compound; symmetry; method; result
Na₂Lu₂B₂TeO₁₀; P2₁/c; r2SCAN+SOC; "valence spin splitting 0.00 meV; valence spin splitting coefficient α 0.00 eV Å; conduction spin splitting 0.00 meV; conduction spin splitting coefficient α 0.00 eV Å"
calcium selenite (CaSeO₃); P2₁/m; r2SCAN+SOC; "valence spin splitting 0.00 meV; valence spin splitting coefficient α 0.00 eV Å; conduction spin splitting 0.00 meV; conduction spin splitting coefficient α 0.00 eV Å"
C₅H₁₁NO; Fdd2; r2SCAN+SOC; "valence spin splitting 0.00 meV; conduction spin splitting 0.00 meV"
FrBa₂Nb₃O₁₀; P4/mmm; r2SCAN+SOC; "valence spin splitting 0.00 meV; valence spin splitting coefficient α 0.00 eV Å; conduction spin splitting 0.00 meV; conduction spin splitting coefficient α 0.00 eV Å"